Computed values

At the r²SCAN+rVV10 level, the calcium yttrium telluride Ca5Y4Te11 (space group R-3m) shows an E_form of -1.77 eV/atom.